First-principles data

## ordered Ge0.5Si0.5O2 [No. 65], (100) surface plane, 12.3 Å film
CHGNet 0.3.0+D3(BJ) (machine-learned potential) results
surface energy: 1.38 J/m²

## In2GaPAs2 [No. 156], (11-20) surface plane, 8.3 Å film
LDA results
remark: doubtful: it includes the strain energy of another functional's geometry
surface energy: 0.69 J/m²

## niobium monophosphide (NbP) [No. 109], (110) surface plane, 8.2 Å film
PBE results
remark: doubtful: it includes the strain energy of another functional's geometry
surface energy: 2.17 J/m²

## RbPb2AsBr2 [No. 187], (11-20) surface plane, 8.6 Å film
PBEsol results
surface energy: 0.27 J/m²